{"formula": "amorphous HfO2 with 6.7 OH per nm²", "case": "inhibitor layer of isopropanol (bound by iPrOH + OH* → C3H7O* + H2O), 1.19 nm² cell", "xc": "optB88-vdW//r2SCAN+rVV10", "remark": "r2SCAN+rVV10 missed its lab check on layers' densities and losses; one patch of a glass that a learned potential made; the full layer is unfavourable at 200 °C and 100 Pa", "reaction energy per added molecule (from 4.2 to 5 per nm²) [eV]": 0.34, "reaction energy per added molecule (from 5 to 5.9 per nm²) [eV]": 1.31}
{"formula": "bare Ru(0001)", "case": "ordered monolayer of the thiol C8H18S (R-SH → RS* + ½ H2, R = octyl)", "xc": "optB88-vdW on rev-vdW-DF2 geometries", "remark": "not checked against measurements; a small difference, which magnifies errors", "reaction energy per added molecule (on going from 3.97 to 4.54 per nm², negative if favourable) [eV]": -3.1, "reaction energy per added molecule (on going from 4.54 to 5.29 per nm², negative if favourable) [eV]": -2.3}
{"formula": "bare Cu(111) slab", "case": "inhibitor layer of benzenethiol (bound by PhSH → C6H5S* + ½ H2), 1.48 nm² cell", "xc": "r2SCAN+rVV10", "remark": "this method missed its lab check on layers' densities and losses", "reaction energy per added molecule (from 0 to 0.7 per nm²) [eV]": -1.88, "reaction energy per added molecule (from 0.7 to 1.3 per nm²) [eV]": -1.78, "reaction energy per added molecule (from 1.3 to 2 per nm²) [eV]": -1.86, "reaction energy per added molecule (from 2 to 2.7 per nm²) [eV]": -1.68, "reaction energy per added molecule (from 2.7 to 3.4 per nm²) [eV]": -1.22, "reaction energy per added molecule (from 3.4 to 4 per nm²) [eV]": -1.31}
{"formula": "bare Mo(110) slab", "case": "inhibitor layer of phenol (bound by phenol → C6H5O* + ½ H2), 1.54 nm² cell", "xc": "r2SCAN+rVV10", "remark": "this method missed its lab check on layers' densities and losses", "reaction energy per added molecule (from 0 to 0.7 per nm²) [eV]": -3.28, "reaction energy per added molecule (from 0.7 to 1.3 per nm²) [eV]": -3.30, "reaction energy per added molecule (from 1.3 to 2 per nm²) [eV]": -3.90, "reaction energy per added molecule (from 2 to 2.6 per nm²) [eV]": -2.99}
{"formula": "amorphous Al2O3 with 7.2 OH per nm²", "case": "inhibitor layer of 2,2,6,6-tetramethyl-3,5-heptanedione (enol) (bound by Hthd + OH* → C11H19O2* + H2O), 1.11 nm² cell", "xc": "ωB97M-V//r2SCAN+rVV10", "remark": "r2SCAN+rVV10 missed its lab check on layers' densities and losses; one patch of a glass that a learned potential made; the slab has a lower form", "reaction energy per added molecule (from 0 to 0.9 per nm²) [eV]": -1.05, "reaction energy per added molecule (from 0.9 to 1.8 per nm²) [eV]": -0.98, "reaction energy per added molecule (from 1.8 to 2.7 per nm²) [eV]": 2.86}
{"formula": "amorphous SiO₂ film surface with an areal OH density of 4.1/nm²", "case": "inhibitor layer of p-toluidine (bound by toluidine + OH* → C7H8N* + H2O), 1.45 nm² cell", "xc": "r2SCAN+rVV10", "remark": "this method missed its lab check on layers' densities and losses; one patch of a glass that a learned potential made; the full layer is unfavourable at 200 °C and 100 Pa; the slab has a lower form; this layer may not form", "reaction energy per added molecule (from 2.8 to 3.4 per nm²) [eV]": 0.14, "reaction energy per added molecule (from 3.4 to 4.1 per nm²) [eV]": 1.07}
{"formula": "bare W(110) slab", "case": "inhibitor layer of trimethoxy(phenyl)silane (bound by SiPh(OMe)3 → SiC9H13O3* + ½ H2), 1.48 nm² cell", "xc": "optB88-vdW//r2SCAN+rVV10", "remark": "r2SCAN+rVV10 missed its lab check on layers' densities and losses; a molecule has in effect broken", "reaction energy per added molecule (from 0.7 to 1.3 per nm²) [eV]": -2.17, "reaction energy per added molecule (from 1.3 to 2 per nm²) [eV]": -1.06}
{"formula": "amorphous Si₃N₄ with 4.3 NH₂ and 4.3 NH per 100 Å² of surface", "case": "inhibitor layer of pivalic acid (bound by tBuCOOH + NH2* → C5H9O2* + NH3), 1.16 nm² cell", "xc": "r2SCAN+rVV10", "remark": "this method missed its lab check on layers' densities and losses; one patch of a glass that a learned potential made; the slab has a lower form", "reaction energy per added molecule (from 0 to 0.9 per nm²) [eV]": -0.86, "reaction energy per added molecule (from 0.9 to 1.7 per nm²) [eV]": -0.75, "reaction energy per added molecule (from 1.7 to 2.6 per nm²) [eV]": -0.62, "reaction energy per added molecule (from 2.6 to 3.4 per nm²) [eV]": -0.31, "reaction energy per added molecule (from 3.4 to 4.3 per nm²) [eV]": 2.37}